Calculated properties

With transition-state theory on optB88-vdW//r2SCAN+rVV10 (no better than guessing on published processes), we obtain for the initial uptake of (diisopropylamino)silane after the inhibitor aniline (100 Pa; a full layer wherever it stays) on bare W(110) vs. amorphous Si3N4 (4.3 nm⁻² NH2, 4.3 nm⁻² NH) (precursor pressure of 10 Pa) (remark: r2SCAN+rVV10 missed its lab check on sticking probabilities; first steps on ideal surfaces, not a film's selectivity; one patch of a glass that a learned potential made; the slab has a lower form; this approach missed its lab check on selectivity; uptake on Si3N4 may be too low; uptake on W(110) may be too high) a log10 of the ratio of the uptake rate on W(110) to that on Si3N4 at 150 °C of 11.4, a log10 of the ratio of the uptake rate on W(110) to that on Si3N4 at 250 °C of 10.4 and a log10 of the ratio of the uptake rate on W(110) to that on Si3N4 at 350 °C of 9.8.